Computed values

Task: estimate the r²SCAN+rVV10 result for Cs3TaS4 in Pnma, no. 62.
Answer: √⟨u²⟩ per Cartesian component for Cs at 0 K 0.052 Å, √⟨u²⟩ per Cartesian component for Ta at 0 K 0.038 Å and √⟨u²⟩ per Cartesian component for S at 0 K 0.064 Å

Task: estimate the r²SCAN+U result for Ni(BF4)F in C2/c, no. 15.
Answer: calculated direct gap E_g^dir 4.55 eV